At the r2SCAN+rVV10//rev-vdW-DF2 level, C₂H₂* → 2 CH* on Mo(111) (remark: not checked against measurements) shows a surface reaction energy ΔE, each adsorbate in its own cell of 0.14 eV.
According to RPBE//rev-vdW-DF2, conversion of surface-bound cyclo[C(C(CH₂)₂)CH(O)CHC(CH)CHCH] to cyclo[C(C(CH₂)₂)CH(O)CHC(C)CHCH] by O adatoms, with OH* as co-product, on Ru(0001) (remark: not checked against measurements) has a surface reaction energy ΔE, each adsorbate in its own cell of 0.44 eV.